{"formula": "uncovered W(110) vs. NH2/NH-terminated amorphous Si3N4 (4.3 and 4.3 per nm² respectively)", "case": "initial uptake of tricarbonyl(cycloheptatriene)molybdenum after the inhibitor (dimethylamino)trimethylsilane (100 Pa; a full layer wherever it stays), precursor at 10 Pa", "xc": "transition-state theory on rev-vdW-DF2//r2SCAN+rVV10 (no better than guessing on published processes)", "remark": "this method missed its lab check on sticking probabilities; first steps on ideal surfaces, not a film's selectivity; one patch of a glass that a learned potential made; the slab has a lower form; this approach missed its lab check on selectivity; uptake on W(110) is rough", "log10 of the uptake rate on W(110) over that on Si3N4 (150 °C)": -2.7, "log10 of the uptake rate on W(110) over that on Si3N4 (250 °C)": -2.8, "log10 of the uptake rate on W(110) over that on Si3N4 (350 °C)": -2.8}